DFT results

Compound & Symmetry & System & Theory & Result & measured \\
\hline
cubic Au7 Bi1 & Fm-3m & - & MS-B86bl & density of states within about 0.4 eV of the Fermi energy 0.339 states/eV per atom & - \\
WCrFeAl & F-43m & - & r2SCAN+rVV10 & density of states within about 0.4 eV of the Fermi energy 0.679 states/eV per atom; spin polarization ratio near the Fermi energy -87.69 %; maximum site-projected spin moment 0.965 Bohr magnetons & - \\
Ga2Al4N5P & P3m1 & neutral N interstitial, 36-atom cell & BLYP & density of states within about 0.4 eV of the Fermi energy 0.082 states/eV per atom & - \\
orthorhombic ordered Mo0.75W0.25Pt2 & Immm & - & DFT-r2SCAN & density of states within about 0.4 eV of the Fermi energy 0.762 states/eV per atom; mixing energy relative to MoPt2 and WPt2 in the P6/mmm structure -0.733 meV/atom & - \\
trigonal Al2 C2 Cr1 Nb3 & P3m1 & V_Al^{0} defect (12-fold site), supercell size: 32 atoms & HSE12 & density of states within about 0.4 eV of the Fermi energy 0.316 states/eV per atom & - \\
monoclinic P1 Sn1 Te2 Y4 & P2/m & Y_Sn^{0} defect, supercell size: 32 atoms & r2SCAN+SOC & density of states within about 0.4 eV of the Fermi energy 0.406 states/eV per atom & - \\
Ba2ZrRuO6 & I4/mmm & - & DFT-HSE06 & density of states within about 0.4 eV of the Fermi energy 0.011 states/eV per atom; maximum site-projected spin moment 1.292 Bohr magnetons & - \\
tetragonal Al3 La2 Zn5 & P-4m2 & - & DFT-r2SCAN & density of states within about 0.4 eV of the Fermi energy 0.403 states/eV per atom & - \\
delafossite PdCoO2 & R-3m & neutral Co-on-Pd antisite, 28-atom cell & DFT-r2SCAN & density of states within about 0.4 eV of the Fermi energy 0.182 states/eV per atom; spin polarization ratio near the Fermi energy 3.13 %; total spin magnetic moment of the cell 2.762 Bohr magnetons; maximum site-projected spin moment 2.341 Bohr magnetons & - \\
CoFe & Pm-3m & - & DFT-r2SCAN & density of states within about 0.4 eV of the Fermi energy 0.472 states/eV per atom; spin polarization ratio near the Fermi energy -48.46 %; maximum site-projected spin moment 2.972 Bohr magnetons & ordered moment = 2.9 μB (for Fe, ordered alloy, neutron diffraction and magnetometer) \\
tetragonal Cu2 Mg1 Y2 & P4/mbm & Lu_Y defect, 6.25% Lu doping & DFT-r2SCAN & density of states within about 0.4 eV of the Fermi energy 0.845 states/eV per atom & - \\
trigonal Si6 Ti9 V1 & P312 & Ti_i^{0} defect, supercell size: 32 atoms & DFT-HSE06 & density of states within about 0.4 eV of the Fermi energy 0.432 states/eV per atom & - \\
tetragonal Ag1 Ti2 & I4/mmm & Pd_Ag defect, site fraction 1/9 & optPBE-vdW & density of states within about 0.4 eV of the Fermi energy 0.850 states/eV per atom & - \\
cubic Mg1 O4 Ti2 & Fd-3m & Ni_Ti defect, 25% Ni doping & HSE12 & density of states within about 0.4 eV of the Fermi energy 0.067 states/eV per atom; spin polarization ratio near the Fermi energy 100 %; total spin magnetic moment of the cell 4 Bohr magnetons; maximum site-projected spin moment 1.756 Bohr magnetons & - \\
orthorhombic Nb1 Pd1 Si1 & Pnma & Li_Si defect, 25% Li doping & r2SCAN+rVV10 & density of states within about 0.4 eV of the Fermi energy 0.512 states/eV per atom & - \\
L12 NbRh3 & - & Pd_Rh defect, 16.7% Pd doping & WC & density of states within about 0.4 eV of the Fermi energy 0.646 states/eV per atom & - \\